Q: What does r2SCAN+D3(BJ) give for H_{i}[0] in In3Mg12Rh (space group P4/mmm) (32-atom supercell, referenced to the pure elements) (remark: doubtful: it includes the strain energy of another functional's geometry)?
A: The ΔEf is -0.03 eV.

Q: What does r²SCAN give for the BaNiSn2(11-20) surface (space group R-3m) (8.7 Å thin film)?
A: The ⟨dNN⟩ is 2.822 angstrom, the film thickness measured between the outermost atomic centers is 7.033 angstrom and the shortest interatomic distance d_min is 2.560 angstrom.

Task: estimate the EAM (force field) result for the AgPd4(10-11) surface (space group R-3m) (7.1 Å thin film).
Answer: surface energy 1.60 J/m²

Q: What does GGA-PBEsol give for the CPSc3(110) surface (space group Cmcm) (10.0 Å thin film)?
A: The surface energy is 1.87 J/m².

Task: estimate the LAK result for an isolated sheet of hafnium molybdate (HfMo2O8) (space group P-3m1) (1 ML) (remark: doubtful: it includes the strain energy of another functional's geometry).
Answer: formation energy from the elements -2.65 eV per atom

Q: What does GAM give for As substituting for Se in K2PbSSe (space group P-1) (1 in 6)?
A: The calculated maximum bandgap in the neighbourhood of the Fermi energy is 0.812 eV and the calculated E_LUMO − E_HOMO is 0.099 eV.

Q: What does r2SCAN+SOC give for Sb_{P} (site 3 of 5) in Mo8P5 (space group Pm) (1-in-10 replacement) (remark: doubtful: it includes the strain energy of another functional's geometry)?
A: The substitutional energy is 2.86 eV.

Q: What does PBEsol+DMFT give for the (10-10) surface of Mn2Ga2Si (space group P-3m1) (10.4 Å film)?
A: The largest local d moment surviving at long times in the paramagnet is 3.424 μ_B and the maximum short-time (τ = 0) d-shell moment is 3.582 μ_B.

Q: What does GGA-PBEsol give for Ag4CuPd5 (space group Amm2)?
A: The calculated band gap is 0.00 eV.

Q: What does HSE06+D3 give for an isolated sheet of BiScTe3 (space group R3m) (2L) (remark: doubtful)?
A: The ionization potential is 5.54 eV.

Q: What does HSE06 give for GaIn3S8Sr2 (space group P222)?
A: The calculated band gap is 3.52 eV.

Q: What does r²SCAN give for Cu_{Si} in magnesium orthosilicate (Mg2SiO4) (space group Fd-3m) (1-in-8 replacement)?
A: The substitutional energy is 9.93 eV.

Q: What does HSE06 give for the PS2Sc4Si(100) surface (space group I-4m2) (5.2 Å thin film)?
A: The calculated band gap is 0.00 eV.

Task: estimate the GGA-PBEsol result for Ge_{Ni}[0] in Ge2NiPtTi2 (space group P-4m2) (periodic cell with 24 atoms) (remark: doubtful: the moment doesn't fit the electron count, so bands are partly filled on this k-mesh).
Answer: total spin moment ms of the cell 1.033 μ_B and maximum local spin moment 0.150 μ_B

Q: What does HSE06+D3(BJ) give for Se_{Br} in Br6HfTi (space group P-31m) (16.7% Se doping)?
A: The total spin moment ms of the cell is 1 μ_B and the maximum local spin moment is 0.783 μ_B.

Q: What does GGA-PBEsol give for the (10-10) surface of Ca2Cu3 (space group P-3m1) (10.6 Å film)?
A: The surface energy is 1.10 J/m².